DFT results

With r2SCAN+rVV10, we obtain for the reaction Si2Cl6 → SiCl3* + SiCl3* (dissociative adsorption; SiCl3 = trichlorosilyl) on clean Ge(100)-p(2×2) with buckled dimers (1.28 nm² surface cell) a bond length d_Si–Ge in the reaction product (shorter of two new bonds) of 2.37 angstrom and a r(Si-Ge) of the longer of the two newly formed bonds in the final state of 2.37 angstrom.